Simulation summary

Task: estimate the DFT (r2SCAN) result for MgPt$_{2}$ intermetallic [I4$_{1}$/amd].
Answer: ΔH$_{f}$ -0.72 eV per atom

Q: What does rev-vdW-DF2 give for Nb$_{3}$TeI$_{3}$Cl$_{4}$ [P3m1]?
A: The magnetic moment is 0.00 μ_B/atom.